Computed values

compound	symmetry	measured	functional	remark	calculated energy band gap [eV]
cubic GaNSc3	Pm-3m	-	r2SCAN meta-GGA	-	0.00
CrVO4-type indium orthophosphate	-	band gap 4.5 eV (orthorhombic)	HSE06 hybrid DFT	-	4.53
rhombohedral magnesium zirconium trioxide	R3c	-	DD-r2SCANH with spin-orbit coupling	-	7.60
hexagonal AgNd3Se7Si	P63	-	an optimally tuned hybrid	4f levels left out	2.58